According to r²SCAN+rVV10, the etch step (*Si)3SiH + NF2(g) → (*Si)3Si• + NHF2(g) (NF2• taking H) on slab of Si(111) whose top-layer atoms are each capped with one H (1.15 nm² supercell) has a N-H distance at the transition state (a bond that the reaction forms) of 1.37 Å, a scissile Si–H bond length in the transition structure of 1.70 Å and a TS imaginary frequency (lower bound) of 1329 cm^-1.